## rock salt Al0.67Sc0.33N with As on 8.33% of the anion sites, zero stress, one Al$_{32}$Sc$_{16}$N$_{44}$As$_{4}$ special quasirandom structure (SQS)
r2SCAN+rVV10 results
ECN of N: 5.1
mean bond distance of N to its bonded neighbours: 2.073 angstrom

## polar Pca2₁ Hf$_{0.5}$Zr$_{0.5}$O$_{2}$ with anion-site N at 3.12% and charge-compensating O vacancies at 1.56% of the O sites, (111) growth plane, +2% biaxial strain, disorder represented by a single quasi-random Hf$_{16}$Zr$_{16}$O$_{61}$N$_{2}$ supercell
r2SCAN+rVV10 results
ECN of N: 3.8
mean bond distance of N to its bonded neighbours: 2.138 angstrom

## Al$_{0.67}$Sc$_{0.33}$N in the zinc blende structure with hafnium occupying 2.08% of the cation sites and carbon 2.08% of the anion sites, zero stress, one Al$_{31}$Sc$_{16}$HfCN$_{47}$ special quasirandom structure (SQS)
r2SCAN+rVV10 results
ECN of N: 3.8
mean bond distance of N to its bonded neighbours: 1.956 angstrom
ECN of C: 4.0
mean bond distance of C to its bonded neighbours: 2.007 angstrom

## rock-salt AlN co-doped with 8.33 at.% Be and 8.33 at.% Ge (cation basis), zero stress, one Al$_{40}$Be$_{4}$Ge$_{4}$N$_{48}$ special quasirandom structure (SQS)
r2SCAN+rVV10 results
ECN of N: 5.7
mean bond distance of N to its bonded neighbours: 2.001 angstrom